At the vdW-DF3-opt1 level, the SnGe3(001) surface (Cmcm, No. 63) (d_slab = 6.3 Å, hydrogen termination) (remark: doubtful: it includes the strain energy of another functional's geometry) shows a surface energy relative to the bulk and H2 molecules of 0.437 J/m².
According to N12, the (110) surface of SnGe2Si2 (C2/m) (8.0 Å film, hydrogen-capped) (remark: doubtful: it includes the strain energy of another functional's geometry) has a surface energy relative to the bulk and H2 molecules of 0.391 J/m².
At the LDA level, the Ge2Si3(110) surface (C2/c, No. 15) (d_slab = 9.4 Å, hydrogen termination) (remark: doubtful: it includes the strain energy of another functional's geometry) shows a surface energy relative to the bulk and H2 molecules of 0.246 J/m².
At the vdW-DF-C09 level, the SnGe5(100) surface (Cmc21, No. 36) (d_slab = 12.3 Å, hydrogen termination) (remark: doubtful: it includes the strain energy of another functional's geometry) shows a surface energy relative to the bulk and H2 molecules of 0.403 J/m².
At the PBEsol level, the (001) surface of GeSi3 (Pmmn) (5.5 Å film, hydrogen-capped) (remark: doubtful: the cell's symmetry or starting geometry may have kept it from a lower structure) shows a surface energy relative to the bulk and H2 molecules of 0.547 J/m².
According to PBEsol, the Ge5Si(001) surface (P21, No. 4) (d_slab = 11.8 Å, hydrogen termination) (remark: doubtful: the cells may differ in a second way, such as a distortion that only some of them made, so their differences needn't come from the stated change) has a surface energy relative to the bulk and H2 molecules of 0.401 J/m².
According to PBEsol, the SnGe2(100) surface (I-4m2, No. 119) (d_slab = 4.2 Å, hydrogen termination) has a surface energy relative to the bulk and H2 molecules of 0.364 J/m².
At the r²SCAN+rVV10+SOC level, the Ge4Si(001) surface (I41/amd, No. 141) (d_slab = 14.0 Å, hydrogen termination) (remark: doubtful: it includes the strain energy of another functional's geometry) shows a surface energy relative to the bulk and H2 molecules of 0.740 J/m².
At the LDA level, the Sn2GeSi(010) surface (P21/m, No. 11) (d_slab = 4.3 Å, hydrogen termination) (remark: doubtful: it includes the strain energy of another functional's geometry) shows a surface energy relative to the bulk and H2 molecules of 0.314 J/m².
At the PET-MAD-S 1.6 (machine-learned potential) level, the 4H-Ge(10-11) surface (d_slab = 10.9 Å, hydrogen termination) shows a surface energy relative to the bulk and H2 molecules of 0.484 J/m².
According to rVV10, the Si(001) surface (C2/m, No. 12) (d_slab = 12.5 Å, hydrogen termination) (remark: doubtful: it includes the strain energy of another functional's geometry) has a surface energy relative to the bulk and H2 molecules of 0.226 J/m².
At the PBEsol level, the (010) surface of SiSn (Pnnm) (12.7 Å film, hydrogen-capped) shows a surface energy relative to the bulk and H2 molecules of 0.302 J/m².
According to HSE06, the SnGe(10-11) surface (P63/mmc, No. 194) (d_slab = 10.9 Å, hydrogen termination) (remark: doubtful: it includes the strain energy of another functional's geometry) has a surface energy relative to the bulk and H2 molecules of 0.378 J/m².
According to PBEsol, the SnSiGe2(010) surface (Imm2, No. 44) (d_slab = 13.6 Å, hydrogen termination) has a surface energy relative to the bulk and H2 molecules of 0.364 J/m².
At the PET-OMAD-S (machine-learned potential) level, the GeSi4(001) surface (I41/amd, No. 141) (d_slab = 13.7 Å, hydrogen termination) shows a surface energy relative to the bulk and H2 molecules of 0.388 J/m².
At the PBEsol level, the GeSi5(001) surface (P2/c, No. 13) (d_slab = 12.3 Å, hydrogen termination) (remark: doubtful: the cells may differ in a second way, such as a distortion that only some of them made, so their differences needn't come from the stated change) shows a surface energy relative to the bulk and H2 molecules of 0.301 J/m².
At the r2SCAN level, the Ge3Si(010) surface (P21/m, No. 11) (d_slab = 11.8 Å, hydrogen termination) shows a surface energy relative to the bulk and H2 molecules of 0.284 J/m².
According to LDA, the SiGe(010) surface (Cm, No. 8) (d_slab = 7.9 Å, hydrogen termination) (remark: doubtful: it includes the strain energy of another functional's geometry) has a surface energy relative to the bulk and H2 molecules of 0.203 J/m².
At the SevenNet-0 (machine-learned potential) level, the SnSi2Ge3(100) surface (C2/m, No. 12) (d_slab = 17.2 Å, hydrogen termination) shows a surface energy relative to the bulk and H2 molecules of 0.408 J/m².
At the r2SCAN level, the (100) surface of SnGe4C (I-4m2) (5.7 Å film, hydrogen-capped) shows a surface energy relative to the bulk and H2 molecules of -0.148 J/m².
According to r2SCAN, the Ge2Si(110) surface (Cmc21, No. 36) (d_slab = 11.8 Å, hydrogen termination) has a surface energy relative to the bulk and H2 molecules of 0.300 J/m².
According to PBEsol, the alpha-Sn(311) surface (Fd-3m, No. 227) (d_slab = 9.9 Å, hydrogen termination) has a surface energy relative to the bulk and H2 molecules of 0.575 J/m².
At the HSE06 level, the SnGe4(100) surface (I41/a, No. 88) (d_slab = 9.2 Å, hydrogen termination) (remark: doubtful: it includes the strain energy of another functional's geometry) shows a surface energy relative to the bulk and H2 molecules of 0.393 J/m².
According to PBEsol, the Si3Ge2Sn(100) surface (I-4m2, No. 119) (d_slab = 4.0 Å, hydrogen termination) has a surface energy relative to the bulk and H2 molecules of 0.245 J/m².
According to PET-OMAD-S (machine-learned potential), the (010) surface of Sn3Ge2Si (Cm) (8.6 Å film, hydrogen-capped) has a surface energy relative to the bulk and H2 molecules of 0.377 J/m².
At the LDA level, the Sn2Si5(100) surface (C2/m, No. 12) (d_slab = 16.4 Å, hydrogen termination) (remark: doubtful: it includes the strain energy of another functional's geometry) shows a surface energy relative to the bulk and H2 molecules of 0.333 J/m².
According to PET-MAD-S 1.6 (machine-learned potential), the Sn3Ge4(001) surface (C2/m, No. 12) (d_slab = 12.8 Å, hydrogen termination) has a surface energy relative to the bulk and H2 molecules of 0.582 J/m².